First-principles data

Crystal & Space group & System & Functional & Remark & Result \\
\hline
ScRuPd & #74 & - & MACE-MPA-0 (machine-learned potential) & without LO-TO splitting & highest zone-center phonon 268 cm-1 \\
layered LiNiO2 & R-3m & +1.5% biaxial strain in the (0001) plane, other dimensions held & PW91 & - & mean Fermi velocity 1.566 10⁵ m/s; spin polarisation near the Fermi level 100 %; largest spin moment on one atom 0.789 μB \\
ZnSiN2 & P3m1 & - & DFT-PBE & - & volume 10.8 Å³/atom \\
AlB2-type titanium diboride & - & -3% biaxial strain in the (11-20) plane & SevenNet-0 (machine-learned potential) & - & energy relative to the unstrained cell 22.66 meV/atom; mean in-plane stress, positive in tension -14.80 GPa \\